Task: estimate the r²SCAN result for a complex of sodium at an interstitial site and a substitutional carbon impurity at the silicon site in α-quartz SiO2 [P3221] (charge 0, C1 symmetry, local vibrational mode: the highest of 2, mainly a stretch of O-C).
Answer: share of the mode's kinetic energy (on an O 1.32 Å from the defect's C) 0.45, share of the mode's kinetic energy (on the defect's C) 0.41 and angle of the motion from the c axis (for the defect's C) 67 degrees

Task: estimate the r²SCAN result for C on Si's site next to Pt on Si's site in diamond cubic Si [Fd-3m] (charge -1, Cs but nearly C3v symmetry, local vibrational mode: the highest of 2).
Answer: share of the mode's kinetic energy (on the defect's C) 0.79, share of the mode's kinetic energy (on a Si 1.94 Å from the defect's C) 0.13, share of the mode's kinetic energy (on a Si 1.93 Å from the defect's C, the higher in share of 2 such) 0.04, share of the mode's kinetic energy (on a Si 1.93 Å from the defect's C, the lower in share of 2 such) 0.04 and angle of the motion from a ⟨111⟩ direction (for the defect's C) 21 degrees

Task: estimate the r²SCAN result for a complex of a substitutional zinc impurity at the gallium site and a substitutional boron impurity at the gallium site in wurtzite GaN [P63mc] (charge -1, C1 symmetry, local vibrational mode: the 4th highest of 8, mostly of atoms other than the defect's B, in a phonon gap).
Answer: share of the mode's kinetic energy (on the defect's B) 0.03

Q: What does r²SCAN give for a complex of nitrogen at an interstitial site and a substitutional zirconium impurity at the hafnium site in baddeleyite-type HfO2 (charge -1, at a 3-fold site of O, C1 symmetry, local vibrational mode: the only one, mainly a stretch of O-N)?
A: The share of the mode's kinetic energy (on the defect's N) is 0.49 and the share of the mode's kinetic energy (on an O 1.50 Å from the defect's N) is 0.48.

Task: estimate the r²SCAN result for a complex of an oxygen interstitial and a substitutional aluminum impurity at the zinc site in indium gallium zinc oxide (InGaZnO4) [P2/m] (Ga and Zn ordered in rows, charge -1, C1 symmetry, local vibrational mode: the 2nd highest of 5 found about its light atoms) (remark: further local modes may be missing).
Answer: share of the mode's kinetic energy (on an O 1.78 Å from the defect's Al) 0.61, share of the mode's kinetic energy (on the defect's O) 0.11, share of the mode's kinetic energy (on the defect's Al) 0.07, share of the mode's kinetic energy (on a nearby O, the higher in share of 2 such) 0.07, share of the mode's kinetic energy (on an O 1.89 Å from the defect's Al) 0.04 and share of the mode's kinetic energy (on a nearby O, the lower in share of 2 such) 0.02

Task: estimate the r²SCAN result for a complex of hydrogen at an interstitial site and a silicon-site vacancy in 4H-SiC (4H polytype, charge -2, C1 but nearly Cs symmetry, local vibrational mode: the 3rd highest of 3, a bend or wag of H across its bond to C) (remark: may lie within the host's longitudinal optical band).
Answer: share of the mode's kinetic energy (on the defect's H) 0.56, share of the mode's kinetic energy (on a C 1.10 Å from the defect's H) 0.28 and angle of the motion from the c axis (for the defect's H) 40 degrees

Q: What does r²SCAN give for C on Al's site next to F on O's site in α-Al2O3 [R-3c] (charge 0, C1 symmetry, local vibrational mode: the highest of 2)?
A: The share of the mode's kinetic energy (on the defect's C) is 0.74, the share of the mode's kinetic energy (on an O 1.49 Å from the defect's C) is 0.09, the share of the mode's kinetic energy (on an O 1.50 Å from the defect's C) is 0.07, the share of the mode's kinetic energy (on an O 1.52 Å from the defect's C) is 0.05 and the angle of the motion from the c axis (for the defect's C) is 7 degrees.

Q: What does r²SCAN give for a nitrogen interstitial in beta-Si3N4 (charge +2, Cs symmetry, local vibrational mode: the only one, mainly a stretch of N-N)?
A: The share of the mode's kinetic energy (on the defect's N) is 0.55, the share of the mode's kinetic energy (on an N 1.17 Å from the defect's N) is 0.45 and the angle of the motion from the c axis (for the defect's N) is 89 degrees.

Task: estimate the r²SCAN result for a complex of hydrogen at an interstitial site and a substitutional beryllium impurity at the indium site in cubic InP [F-43m] (charge 0, C3v symmetry, local vibrational mode: the 2nd highest of 7 found about its light atoms, 2-fold degenerate) (remark: further local modes may be missing).
Answer: share of the mode's kinetic energy (on the defect's Be) 0.75, share of the mode's kinetic energy (on the defect's H) 0.08, share of the mode's kinetic energy (on a P 2.17 Å from the defect's Be, the highest in share of 3 such) 0.05, share of the mode's kinetic energy (on a P 2.17 Å from the defect's Be, the 2nd highest in share of 3 such) 0.05 and share of the mode's kinetic energy (on a P 2.17 Å from the defect's Be, the 3rd highest in share of 3 such) 0.05

Task: estimate the r²SCAN result for a complex of a gallium-site vacancy and a substitutional boron impurity at the gallium site in ZB GaAs (charge -3, Cs symmetry, local vibrational mode: the 3rd highest of 3).
Answer: share of the mode's kinetic energy (on the defect's B) 0.93, share of the mode's kinetic energy (on an As 2.21 Å from the defect's B, the higher in share of 2 such) 0.02, share of the mode's kinetic energy (on an As 2.21 Å from the defect's B, the lower in share of 2 such) 0.02 and angle of the motion from a ⟨110⟩ direction (for the defect's B) 0 degrees